Computed values

When a S_F center in calcium copper fluoride (CaCuF4) (space group I4/mcm) (1 in 16) is calculated with PBE, the substitution energy is 4.70 eV.
When a Nb_Hf center (site 1 of 2) in C2 Hf1 Si1 (space group Cm) (under -1.5% of biaxial strain in the (11-20) plane (on the ordered crystal's own axes), 1 in 8) is calculated with MACE-MPA-0 (machine-learned potential), the substitution energy is 0.21 eV.
We ran PET-OMat-S (machine-learned potential) on Al substituting for Ga in zinc-blende GaAs (space group F-43m) (1 in 16) and found that its substitution energy is -0.29 eV.
We ran PET-OMAD-S (machine-learned potential) on a Se_Te center in S3 Te1 (space group Im-3m) (1 in 8) and found that its substitution energy is 0.12 eV.